Task: estimate the r2SCAN+rVV10 result for Ge13As4Te2 (Fd-3m).
Answer: net moment 0.00 μB per atom

Measurements on La3TaO7 (Cmcm) find a band gap of 4.6 eV (orthorhombic weberite).
Task: estimate the r2SCANh result for weberite-type La3TaO7.
Answer: computed least direct gap 4.98 eV, computed band gap with spin-orbit coupling 4.83 eV, density 7.17 g/cm³ and energy above competing phases -53 meV/atom

Q: What does DFT (r2SCAN) give for a (11-22)-oriented surface of Al1 Mo1 Si1 (P3_212, trigonal)?
A: The work function is 4.54 eV.

Task: estimate the DFT (r2SCAN) result for Er3 Ge2 Ru2 Si1 (Cmcm, orthorhombic).
Answer: energy of formation -0.85 eV per atom

Task: estimate the DFT (r2SCAN) result for a (01-12)-oriented surface of Ge3 Na4 O12 Sn2 (R-3c, rhombohedral) (terminated at a different atomic plane) (remark: may be polar).
Answer: surface energy 1.08 J/m²

Q: What does DFT (r2SCAN) give for Ba4 Ca1 In1 Pt2 (I4/mcm, tetragonal)?
A: The bulk modulus is 24 GPa.

Q: What does DFT (r2SCAN) give for Ca8Sn2Te9 (R-3m)?
A: The density is 4.59 g/cm³, the energy above competing phases is 81 meV/atom, the cohesive energy is 3.86 eV/atom and the states at Fermi level is 0.03 per eV per atom.

Q: What does DFT (r2SCAN) give for MgPt5Si (P4/mmm)?
A: The bulk modulus is 207 GPa.

Task: estimate the r2SCAN+rVV10 result for ordered In0.5Al0.5S (C2/c, monoclinic).
Answer: bulk modulus 26 GPa

Task: estimate the G0W0@r2SCAN (with r2SCAN's spin-orbit coupling added) result for Ca1 Ga2 Se4 (C2/m, monoclinic).
Answer: computed least direct gap by G0W0 with spin-orbit coupling 2.67 eV and computed excess of the least direct gap over the band gap by G0W0 with spin-orbit coupling 0.00 eV

In the lab, Al2 Mg1 O4 (spinel, Fd-3m) shows a bulk modulus of 196.9 GPa.
Task: estimate the DFT (r2SCAN) result for Al2 Mg1 O4 (Cm, monoclinic).
Answer: bulk modulus 200 GPa

Task: estimate the DFT (r2SCAN) result for Ti2IrIn (I4/mmm).
Answer: computed band gap 0.00 eV

Task: estimate the DFT (r2SCAN) result for the (133) surface of Ca8Cd7As6Se6 (Cm).
Answer: surface energy 0.57 J/m²

Task: estimate the HSEsol result for O5 Pb1 Sr4 (I4, tetragonal).
Answer: computed band gap 3.54 eV

Q: What does SCAN give for Al2 Ru3 Zr1 (P-3m1, trigonal)?
A: The volume is 14.5 Å³ per atom.

Q: What does DFT (r2SCAN) give for Ca2 Li2 Mg2 Sn2 Te7 (R-3m, rhombohedral)?
A: The bulk modulus is 41 GPa.

Q: What does r2SCAN+rVV10 give for Cs1 La1 Te2 (C2/m, monoclinic)?
A: The volume is 42.6 Å³ per atom.

Q: What does DFT (r2SCAN) give for Ga1 O6 Sn2 Ta1 (R3, rhombohedral)?
A: The net moment is 0.00 μB per atom.

Q: What does hybrid DFT (HSE06) give for Ca2 Mn2 Nd2 O9 (P321, trigonal) (remark: 4f moments left out; the magnetic order is undecided)?
A: The largest atomic moment is 2.52 μB and the lead of parallel spins over the best other order is -3 meV per magnetic atom.

Q: What does hybrid DFT (HSE06) give for ordered HgSe0.25S0.75 (P-43m, cubic)?
A: The net moment is 0.00 μB per atom.

Task: estimate the r2SCAN+rVV10 result for a (10-10)-oriented surface of K1 P1 Sn1 (P6_3mc, hexagonal).
Answer: work function 3.06 eV

In the lab, Cs1 La1 Te3 Zn1 (Cmcm) shows a density of 5.248 g/cm³ (orthorhombic, 153 K, calculated from X-ray cell).
Q: What does r2SCAN+rVV10 give for Cs1 La1 Te3 Zn1 (Cmcm, orthorhombic)?
A: The density is 5.22 g/cm³, the energy above competing phases is -3 meV/atom and the cohesive energy is 3.72 eV/atom.

In the lab, MoN (phase not stated) shows a formation enthalpy of -17 kcal/mol.
Task: estimate the DFT-PBEsol result for WC-type MoN.
Answer: energy of formation -0.50 eV per atom

Task: estimate the r2SCAN+rVV10 result for TlAs (P-3m1).
Answer: net moment 0.00 μB per atom